At the transition-state theory on HSE06-D3(BJ)//r²SCAN+rVV10 level, the reaction Si(OH)(OtBu)3 → C12H27O4Si* + H* (by O-H scission; Si(OH)(OtBu)3 = tris(tert-butoxy)(hydroxy)silane) at a full inhibitor layer of (dimethylamino)trimethylsilane (bound by SiMe3(NMe2) + H* → SiC3H9* + C2H7N; 2.8 per nm²), less one molecule per cell, on amorphous SiO2 with 4.1 OH per nm² (1.45 nm² cell, gas at 10 Pa) (remark: not checked against measurements; one patch of a glass that a learned potential made; the slab has a lower form; with estimated vibrations) shows a log10 of the net rate per site in s⁻¹ at 150 °C, ignoring competing reactions of -13.5, a log10 of the net rate per site in s⁻¹ at 250 °C, ignoring competing reactions of -11.6 and a log10 of the net rate per site in s⁻¹ at 350 °C, ignoring competing reactions of -10.5.